DFT results

formula; space group; method; C33 [GPa]; C44 [GPa]; Poisson's ratio from the Hill-averaged bulk and shear moduli; polycrystalline P-wave velocity [km/s]; polycrystalline transverse sound velocity [km/s]; elastic-constant Debye temperature TD [K]
ScAu4Sn; P6/mmm; DFT (PBEsol); 132.2; 13.01; 0.446; 3.119; 0.978; 124.5